Computed values

Calculations on the ligand transfer F* + AlCl2(CH3) → Cl* + AlFCl(CH3), which hands Cl to a top Hf atom (originally bonded to 5 F and 3 O) on F-terminated m-HfO2(-111) (18.3 F nm⁻²) (1.31 nm² slab cell) with rev-vdW-DF2//r2SCAN+rVV10 (remark: not checked against measurements; the starting site has a lower form; the surface is metastable, as it has a lower form) yield a relative energy of the most stable bound configuration found, referenced to the separated reactants of -1.29 eV. Calculations on a Ga atom (bonded to 5 O; 3.29 Å from the defect) at two interstitial H from a split H2 (charge 0; as one H on metal and a hydroxyl; the metals nearest to either H are Zn at 1.7 Å, Zn at 1.8 Å, Zn at 2.2 Å, In at 2.6 Å and In at 2.8 Å) in amorphous indium gallium zinc oxide with an atomic ratio of In:Ga:Zn = 2:1:3 with DFT (r2SCAN) (remark: such values missed their lab check; a learned potential made the glass) yield a gallium-71 quadrupolar coupling C_Q of -9.8 MHz and a η_Q of 0.63. With DD-PBE0 on r2SCAN geometries, we obtain for interstitially incorporated Mo in amorphous Ge2As3Se5 (net charge +1, Fermi energy at midgap, cell average over ground-state sites) (remark: not checked against measurements; a learned potential made the glass; the guest binds to a flaw of the glass in some cells) a solution energy (atomic Mo reference) of -4.87 eV. With LAK on r2SCAN geometries, we obtain for a Ga atom (neighbours O at 1.79, 1.83, 1.85 and 1.89 Å; nearest metal Ga at 2.90 Å; 4.58 Å from the defect) at an O vacancy holding one H (charge 0; as H on metal; the missing O was bonded to 1 Ga and 2 Zn; nearest metals Zn at 1.8 Å, Ga at 1.9 Å, Zn at 2.0 Å, Zn at 2.7 Å and Zn at 3.3 Å) in amorphous InGaZnO4 (remark: not checked against measurements; a learned potential made the glass; it may ionize in a larger cell; the isotropic part lacks core polarization; this form is never the stable one in HSE06) an isotropic component of the ⁶⁹Ga hyperfine coupling tensor of 131 MHz, a smallest-magnitude ⁶⁹Ga A-tensor principal value of 127 MHz, a gallium-69 principal hyperfine parameter A of intermediate magnitude of 127 MHz and a ⁶⁹Ga hyperfine principal value (largest in magnitude) of 139 MHz. With r2SCAN+rVV10, we obtain for a C atom (bonded to 2 H, N and C; one of 2 alike) of intact adsorbed SiH3(NEt2) on bare Mo(110) (coverage 0.89 per nm²) (remark: at best metastable, as a reacted form is lower) a minimum bond distance r_min(C–H) of 1.09 angstrom, a max. C-H bond distance of 1.10 angstrom, a C–N bond length of 1.49 angstrom, a C–C bond length of 1.52 angstrom and a height h above the top non-H atom of the adsorbate-free slab of 3.1 angstrom. With PBEsol on HSE06 geometries, we obtain for Zn on Al's site next to a vacancy of Al in wurtzite AlN [P63mc] (charge 0, spin 1, about Cs symmetry, nucleus: Al with 4 N at 1.87 to 1.88 Å, 5.11 Å from the atom with the most spin, mean of 2 alike) (remark: the ground state is unsure; may be spin-contaminated; the isotropic part lacks core polarization) a ²⁷Al Fermi contact coupling A_iso of -12.2 MHz and a b(²⁷Al) = (A_∥ − A_iso)/2 of 0.53 MHz. Calculations on the protonolysis reaction B(CH3)3(g) + PH3(g) → CH3B(CH3)PH2(g) + CH4(g) with r2SCAN-D4//ωB97X-D3(BJ) yield an enthalpy change from reactants to products at 298 K of -23.0 kJ/mol. Calculations on a C atom (in C4H10AlO; bonded to 3 H and Al) of the adsorbed product of the step N-H* + AlMe2(OiPr) → N-AlMe(OiPr)* + CH4 on α-cristobalite SiO2(101) with 4.9 NH2 per nm² (coverage 0.61 per nm²) with HSE06 ΔSCF on r2SCAN+rVV10 geometries (remark: its lab check passed, but had no case like this; one of several forms of this termination; the surface is metastable, as it has a lower form; the product may have lower forms) yield a C 1s BE (vs. E_vac of the adsorbate-free surface, one-point calibration to experiment) of 287.88 eV. With PBEsol on HSE06 geometries, we obtain for a pair made of the O vacancy and a Ti substitutional on Hf in tetragonal HfO4Si [I41/amd] (charge +1, spin 1/2, about Cs symmetry, nucleus: O with 1 Si at 1.62 Å, 1 Ti at 2.02 Å and 1 Hf at 2.20 Å, 2.02 Å from the atom with the most spin) (remark: the sign means little, as η is near 1) a quadrupolar coupling constant χ of oxygen-17 of -2.37 MHz. With hybrid DFT (HSE06), we obtain for a pair made of a native O interstitial and an Y substitutional on Al in alpha-Al2O3 [R-3c] (+2 charge state, S = 1, near-C1 symmetry) a total aluminum spin population of -0.01 electrons, a total oxygen spin population of 2.01 electrons and a total yttrium spin population of 0.00 electrons. With r2SCAN+rVV10, we obtain for polar orthorhombic (Pca21) Hf0.5Zr0.5O2 with Sc on 9.38% of the cation sites and V on 9.38% of the cation sites (stress-free, Hf13Zr13Sc3V3O64 SQS supercell, one configuration) (remark: not checked against measurements) a mean optical dielectric constant of 5.18. Calculations on Si3≡C• adatom over a second-layer C near the polar-face nitrided SiO2/4H-SiC interface (0.5 Å into the amorphous SiO2 from interface 1, the Si face, (0001), of 4H-SiC against nitrided SiO2, total charge +1, reaction: C-H → bare C + H in a nearby bond) with DFT (r2SCAN) (remark: one path at one site in one model; the bonds that change differ from those named; an end point may not be fully relaxed; the path dips below its end; the same calculation in HSE06 missed its lab check) yield an energy of the final state relative to the neutral passivated site alone and a hole at the valence edge of 4H-SiC of 2.56 eV. With PBEsol on HSE06 geometries, we obtain for a pair made of a Ti substitutional on Si and a F substitutional on C in 4H-CSi (4H polytype, charge 0, spin 1/2, on the hexagonal site of Si and the quasi-cubic site of C, about Cs symmetry, nucleus: Ti with 3 C at 1.99 to 2.08 Å and 1 F at 2.02 Å, part of the defect and with the most spin) (remark: not checked against measurements) an e²qQ/h of ⁴⁷Ti of 24.4 MHz. Calculations on an In atom (bonded to 5 O; 3.05 Å from the defect) at an O vacancy (charge +2; the missing O was bonded to 2 In and 1 Zn; nearest metals Zn at 2.2 Å, In at 2.6 Å, In at 2.6 Å, Zn at 2.9 Å and In at 3.1 Å) in amorphous indium gallium zinc oxide with an atomic ratio of In:Ga:Zn = 3:1:2 with DFT (r2SCAN) (remark: not checked against measurements; a learned potential made the glass; without the cell's charged background, about 0.2 eV higher per unit of positive charge; with the core hole its sign may differ) yield an initial-state In 1s core-level binding energy shift relative to the In average in the defect-free film of 0.32 eV and an initial-state contribution to the In 1s binding energy shift, referenced to the same atom with no defect present of 0.10 eV. Calculations on an O atom (bonded to 4 In; 3.70 Å from the defect) at an O vacancy (charge +2; the missing O was bonded to 2 In and 1 Zn; nearest metals In at 2.3 Å, Zn at 2.4 Å, In at 2.6 Å, Zn at 2.9 Å and In at 3.1 Å) in amorphous indium gallium zinc oxide with an atomic ratio of In:Ga:Zn = 4:1:1 with HSE06 on r2SCAN geometries (remark: such values missed their lab check; a learned potential made the glass) yield a ¹⁷O quadrupole coupling constant (C_Q) of -1.46 MHz. Calculations on O3 adsorption on fluorinated bixbyite In2O3(111), F coverage 10.1 nm⁻² (adsorbed as the whole molecule, 0.56 per square nanometre) with r2SCAN+rVV10 (remark: not checked against measurements; one of several forms of this termination) yield an E_ad (negative values indicate attraction to the surface) of -0.72 eV.